DFT results

r2SCAN+rVV10 predicts that CaSnI4 (C2/m, #12) has an elastic constant (C44) of 12.4 GPa, an elastic constant (C55) of 9.3 GPa, an elastic constant (C66) of 4.7 GPa, an elastic constant (C15) of -3.2 GPa, an elastic constant (C25) of 1.0 GPa and an elastic constant (C35) of -4.0 GPa.
r2SCAN+U predicts that BaHgNiF6 (P-31c, #163) has a mean spins with what they induce (Ni) of 2 μB.